| Crystal | Space group | System | Theory | Remark | CQ(⁵⁹Co) [MHz] |
|---|---|---|---|---|---|
| diamond cubic Si | Fd-3m | Sn on Si's site next to interstitial Co, charge +1, spin 1, about C2v symmetry, nucleus: Co with 9 Si at 2.40 to 2.77 Å and 1 Sn at 2.85 Å, part of the defect and with the most spin | PBEsol on HSE06 geometries | not checked against measurements | -13.4 |